Calculated properties

| compound | space group | system | method | remark | result |
|---|---|---|---|---|---|
| Bi2O2S | Pnnm | at 4 GPa | HSE06 | - | computed E_gap 1.5 eV |
| monoclinic Hf₃MoSSe₅Te₂ | #6 | - | HSE06 | - | computed E_gap 0.0 eV |
| tetragonal Ni₂PtPd | #123 | - | SOGGA | - | mean atomic volume 13 A^3/atom |
| monoclinic ScGaSe₂O₆F₂ | #6 | - | r2SCAN | doubtful: two programs disagree under PBEsol | computed E_gap 3.7 eV |
| trigonal Sc₂S | #164 | - | HSE06 | - | N(E) within ~0.2 eV of EF 0.795 states/eV per atom; avg. Fermi velocity vF 3.147 10⁵ m/s |
| tetragonal Mg₂CdZnO₄ | #115 | - | SCAN0 | - | computed E_gap 3.9 eV |
| tetragonal InSn | #123 | ε_[100] = +2%, uniaxial | r2SCAN | doubtful: the k-mesh, or the interpolation on it, may be too coarse | unit-cell edge length c 5.221 Å; crystal density 7.137 g/cc; average nearest-neighbour interatomic distance 3.188 Å; smallest first-neighbour distance of tin 3.188 Å; maximum first-shell bond length around tin 3.467 Å; average lateral strain -0.527 % |
| tetragonal CaMnSn | #129 | fixed CaRhSn cell | HSE06 | - | lowest ω_opt(Γ) (< 0 if imaginary) 90.88 1/cm |